At the r²SCAN molecular dynamics level, one impact of a neutral 15 eV Ar atom on W(110) loaded with 14.2 O per nm², starting from the bare surface (incident along the normal, aimed at a point 0.1 Å from the highest atom, which is O, on a line that passes 0.11 Å from O 1.2 Å above the top and 1.60 Å from W at the top, slab at 0 K, depths below the host's highest atom, negative above it) (remark: one trajectory, not a mean) shows a depth of the projectile (at 91.1 fs) of -2.79 Å, a depth of the projectile (at 105.8 fs) of -3.42 Å and a depth of the projectile (at 120.4 fs) of -4.05 Å.

According to r²SCAN molecular dynamics, one impact of a neutral 25 eV Ne atom on bare α-quartz SiO2(0001) with a siloxane-bridged termination (incident along the normal, aimed at a point 0.1 Å from the highest Si atom, on a line that passes 1.57 Å from O at the top and 1.51 Å from O 0.1 Å below the top, slab at 0 K, depths below the host's highest atom, negative above it) (remark: one trajectory, not a mean) has a depth of the projectile (at 36.2 fs) of -1.37 Å and a depth of the projectile (at 44.9 fs) of -2.01 Å.

At the r²SCAN molecular dynamics level, one impact of a neutral 50 eV Ne atom on bare Si(100), with buckled dimers (p(2×2)) (incident along the normal, aimed at a point 0.1 Å from the highest Si atom, on a line that passes 0.10 Å from Si at the top and 1.82 Å from Si 1.4 Å below the top, slab at 0 K, depths below the host's highest atom, negative above it) (remark: the pseudopotentials make the closest collision's repulsion too low; the slab is thin for this impact; one trajectory, not a mean) shows a depth of the projectile (at 0.6 fs) of -3.27 Å, a depth of the projectile (at 3.6 fs) of -2.62 Å, a depth of the projectile (at 6.6 fs) of -1.97 Å, a depth of the projectile (at 9.6 fs) of -1.32 Å, a depth of the projectile (at 13.3 fs) of -0.76 Å and a depth of the projectile (at 16.6 fs) of -0.71 Å.

According to r²SCAN molecular dynamics, one impact of a neutral 35 eV Ar atom on uncovered Mo(110) substrate (incident along the normal, aimed at a point 0.1 Å from the highest Mo atom, on a line that passes 0.10 Å from Mo at the top and 1.47 Å from Mo 2.1 Å below the top, slab at 0 K, depths below the host's highest atom, negative above it) (remark: one trajectory, not a mean) has a depth of the projectile (at 1 fs) of -4.17 Å, a depth of the projectile (at 6 fs) of -3.52 Å, a depth of the projectile (at 11 fs) of -2.87 Å, a depth of the projectile (at 16 fs) of -2.22 Å, a depth of the projectile (at 21.4 fs) of -1.58 Å and a depth of the projectile (at 25.2 fs) of -1.32 Å.

At the r²SCAN molecular dynamics level, one impact of a neutral 15 eV Ar atom on single WSe2 sheet (incident along the normal, aimed at a point 0.1 Å from the highest atom, which is Se, on a line that passes 0.10 Å from Se at the top and 1.81 Å from W 1.7 Å below the top, slab at 0 K, depths below the host's highest atom, negative above it) (remark: one trajectory, not a mean) shows a depth of the projectile (at 1.3 fs) of -3.89 Å, a depth of the projectile (at 8.9 fs) of -3.24 Å, a depth of the projectile (at 16.6 fs) of -2.59 Å, a depth of the projectile (at 25 fs) of -1.95 Å, a depth of the projectile (at 31.4 fs) of -1.62 Å and a depth of the projectile (at 49.9 fs) of -1.80 Å.

According to r²SCAN molecular dynamics, one impact of a neutral 25 eV Ar atom on chlorinated m-HfO2(-111) with 2.3 terminal Cl and 6.9 bridging Cl per nm² (incident along the normal, aimed at a point 0.1 Å from the middle of the widest gap between the top atoms, on a line that passes 0.14 Å from O 0.6 Å below the top and 1.89 Å from Hf 0.1 Å below the top, slab at 0 K, depths below the host's highest atom, negative above it) (remark: one trajectory, not a mean) has a depth of the projectile (at 1.2 fs) of -4.82 Å, a depth of the projectile (at 7.1 fs) of -4.17 Å, a depth of the projectile (at 13 fs) of -3.52 Å, a depth of the projectile (at 19.1 fs) of -2.87 Å, a depth of the projectile (at 25.4 fs) of -2.22 Å and a depth of the projectile (at 32.1 fs) of -1.58 Å.

At the r²SCAN molecular dynamics level, one impact of a neutral 50 eV Ar atom on Ge(100)-(2×1) surface with all dimers doubly occupied by Cl (one per dimer atom) (incident along the normal, aimed at a point 0.1 Å from the middle of the widest gap between the top atoms, on a line that passes 0.09 Å from Ge 2.6 Å below the top and 1.91 Å from Ge 4.0 Å below the top, slab at 0 K, depths below the host's highest atom, negative above it) (remark: the slab is thin for this impact; one trajectory, not a mean) shows a depth of the projectile (at 0.8 fs) of -4.50 Å, a depth of the projectile (at 5 fs) of -3.85 Å, a depth of the projectile (at 9.2 fs) of -3.20 Å, a depth of the projectile (at 13.4 fs) of -2.55 Å, a depth of the projectile (at 17.6 fs) of -1.90 Å and a depth of the projectile (at 21.9 fs) of -1.25 Å.

At the r²SCAN molecular dynamics level, one impact of a neutral 35 eV Ar atom on β-phase Si3N4(0001), clean and reconstructed (incident along the normal, aimed at a point 0.1 Å from the highest atom, which is N, on a line that passes 0.10 Å from N at the top and 1.47 Å from Si 0.6 Å below the top, slab at 0 K, at the moment of the greatest force on the projectile) (remark: the slab is thin for this impact; one trajectory, not a mean) shows a depth of the projectile (below the host's highest atom, negative above it) of -1.35 Å.